First-principles data

Task: estimate the r²SCAN result for HfTiIr2 (space group Pmmm) ((3,3) superlattice).
Answer: average bond length from Ti to its 12 closest atoms 2.808 Å